Calculated properties

amorphous Zr54Ni46 was studied in r2SCAN (remark: a learned potential made the glass), where its 300 K resistivity by the Kubo-Greenwood (KG) method equals 173 μΩ·cm.
Within r²SCAN+rVV10, a-Ta0.79Ga0.21O2.29 (remark: a learned potential made the glass) is found to have a dielectric constant (electronic part) of 4.05 and a static dielectric constant (electronic + ionic) of 18.2.
Within r²SCAN+rVV10, amorphous B59H41 at 1.820 g/cm³ (remark: a learned potential made the glass; the glass is under strong stress) is found to have a dielectric constant (electronic part) of 6.85 and a static dielectric constant (electronic + ionic) of 8.43.
A Ce-on-Al substitution in a-Al–O (40 at.% Al and 60 at.% O) was studied in HSE06 (remark: this method missed its lab check; a learned potential made the glass), where its standard deviation of the site distribution of vertical levels for the +1 to 0 transition, referenced to the valence band top equals 0.46 eV and its standard deviation of the site distribution of vertical levels for the 0 to +1 transition, referenced to the valence band top equals 0.54 eV.
amorphous silicon aluminum yttrium oxynitride (Al/(Si+Al+Y) = 0.34, Y/(Si+Al+Y) = 0.28, N/(N+O) = 0.31) was studied in a learned potential, where its mass density equals 3.615 g/cm3, its atom density equals 79.733 atoms/nm³ and its average coordination number of the cations equals 4.783.
a-Hf0.47Zr0.28Ta0.13Al0.12O2 was studied in r²SCAN+rVV10 (remark: a learned potential made the glass), where its mass density equals 7.54 g/cm3.
Within r²SCAN+rVV10, a-Ge0.32Sb0.27Te0.41 (remark: a learned potential made the glass) is found to have a harmonic heat capacity at 500 K of 0.227 J g⁻¹ K⁻¹ and a harmonic heat capacity at 600 K of 0.228 J g⁻¹ K⁻¹.
Within r2SCAN, a-Mo0.58Si0.12B0.06N0.24 (remark: a learned potential made the glass; this method failed its lab check) is found to have a total thermal conductivity k (600 K) of 8.54 W/(m·K).
Within r2SCAN, amorphous Ni70W30 (remark: a learned potential made the glass; some cells are partly ordered; this method failed its lab check) is found to have a total thermal conductivity k (100 K) of 2.25 W/(m·K), a total thermal conductivity k (150 K) of 3.24 W/(m·K), a total thermal conductivity k (200 K) of 4.17 W/(m·K), a total thermal conductivity k (250 K) of 5.08 W/(m·K), a total thermal conductivity k (400 K) of 7.80 W/(m·K) and a total thermal conductivity k (500 K) of 9.62 W/(m·K).
amorphous Ge42S58 was studied in r²SCAN+rVV10 (remark: a learned potential made the glass; its conductivities tend to be high), where its minimum thermal conductivity at 300 K (Cahill-Pohl model) equals 0.42 W/(m·K), its high-temperature minimum thermal conductivity (Cahill model) equals 0.43 W/(m·K), its longitudinal acoustic velocity equals 3.12 km s⁻¹ and its shear wave velocity equals 1.78 km s⁻¹.
a-Zr0.58Bi0.19Ti0.16Hf0.07O1.91 was studied in r²SCAN+rVV10 (remark: a learned potential made the glass), where its minimum thermal conductivity at 300 K (Cahill-Pohl model) equals 0.92 W/(m·K), its high-temperature minimum thermal conductivity (Cahill model) equals 1.0 W/(m·K), its longitudinal acoustic velocity equals 5.06 km s⁻¹ and its shear wave velocity equals 2.64 km s⁻¹.
Within r2SCAN, amorphous silicon yttrium scandium oxynitride (Y/(Si+Y+Sc) = 0.3, Sc/(Si+Y+Sc) = 0.12, N/(N+O) = 0.05) (remark: a learned potential made the glass) is found to have an energy of formation (E_form) of -3.168 eV/atom.